DFT results

1. ordered Hf0.5Zr0.5O2 (Pc, No. 7), Mg_{Hf}–H_{i}, polar orthorhombic phase, Hf and Zr in alternate (001) planes, charge 0, spin 1/2, about C1 symmetry, nucleus: Zr with 7 O at 2.02 to 2.28 Å, 2.27 Å from the atom with the most spin: HSE06 (remark: this charge is never the stable one; the isotropic part is numerically unsure by about 3 MHz; the isotropic part lacks core polarization) ⁹¹Zr principal hyperfine coupling constant of smallest magnitude 8.41 MHz, A(⁹¹Zr) principal value (middle in magnitude) 8.56 MHz, ⁹¹Zr hyperfine interaction tensor eigenvalue of greatest magnitude 9.19 MHz